Calculated properties

PrRu2P2 [I4/mmm], (100) surface, 6.0 Å film
functional: DFT-PBEsol
net magnetic moment μ: 0.44 Bohr magnetons per atom